| compound | system | method | remark | effective coordination number of Ta | largest displacement of Ta from its ideal site [Å] | mean bond length of La [Å] | shortest bond of La [Å] | effective coordination number of La | largest displacement of La from its ideal site [Å] |
|---|---|---|---|---|---|---|---|---|---|
| anatase TiO2 with 1 La for Ti and 1 Ta for Ti in 16 formula units | lowest arrangement found, stress-free, space group C2 | r2SCAN+rVV10 | not checked against measurements | 5.8 | 0.00 | 2.341 | 2.324 | 6 | 0.06 |